Simulation summary

- cubic LuRh3C [No. 221]: r²SCAN shear modulus of elasticity 90 GPa, tensile modulus 239 GPa
- tetragonal Ag2BeGeS4 [No. 82], v_Ag[0], silver chemical potential at its upper limit: r²SCAN defect formation energy 1.06 eV
- tetragonal Sr2CaZr3O9 (001) surface [No. 123]: r2SCAN+rVV10 (remark: a learned potential puts a cut that couldn't be used 0.48 J/m² lower; the crystal distorts in a learned potential) semi-local DFT electron affinity (EA) 1.06 eV, semilocal IP 4.96 eV
- tetragonal Ga2GeSe [No. 122]: r²SCAN shear modulus of elasticity 36 GPa, tensile modulus 89 GPa
- monoclinic AgSn2Sb3 [No. 9]: r²SCAN formation enthalpy 0.03 eV/atom
- monoclinic Fe3GaB (001) surface [No. 12]: r²SCAN electron work function 4.61 eV
- corundum-type Mg4Ta2O9: r²SCAN elongation of the equilibrium morphology 1, equilibrium morphology flatness 1.052, surface area fraction of the dominant form on the equilibrium crystal shape 45 %, Wulff-averaged surface energy 1.31 J m-2, 5 nm particle formation energy -2.983 eV/atom, sphericity of the Wulff shape 0.92
- hexagonal Zr36AuGe17N18 [No. 187]: r²SCAN formation enthalpy -1.27 eV/atom
- orthorhombic LaMg2Pd [No. 63]: r²SCAN magnetic moment per atom 0.00 μB per atom
- orthorhombic BaZn2O3 [No. 36]: derived from HSE06, and from the study of doping limits (r2SCAN, against HSE06's band edges) separation of the n-type and p-type Fermi-level pinning energies 2.85 eV
- tetragonal Th2Zr3Si4 [No. 92]: r²SCAN K_0 122 GPa
- α-CsReO4 [I41/amd]: r2SCAN+rVV10 formation enthalpy -2.05 eV/atom; vs experiment: CsReO4 (Pnma): formation enthalpy -1076 kJ/mol (298 K)